Simulation summary

crystal	space group	system	functional	remark	ionization potential [eV]	observed
orthorhombic tridymite (SiO2)	C2221	(110) surface, 4.4 Å film	HSE06@PBE	-	9.74	SiO2 (amorphous): ionisation energy = 9.4 eV
ordered In₀.₅Ga₀.₅S	R3m, rhombohedral	ultrathin sheet, 2 monolayers	PBE0@PBE	doubtful	7.11	-